At the hybrid DFT (HSE06) level, YbBiO4 (I4_1/amd, tetragonal) shows a volume per atom of 14.8 Å3/atom.
At the DFT (PBEsol) level, RuAg2Cu3 (P3m1, trigonal) (+2.4% biaxial strain in (0001), no Poisson relaxation) (remark: doubtful) shows a net magnetization of 0.11 Bohr magnetons per atom.
According to PET-OMAD-S (machine-learned potential), Nb2Mo2CN3 (P3m1, trigonal) (under an applied pressure of 4.5 GPa) has a volume per atom of 10.2 Å3/atom.
At the DFT (PBEsol) level, Ca2Cu3As (R-3m, rhombohedral) shows a calculated energy gap of 0.00 eV.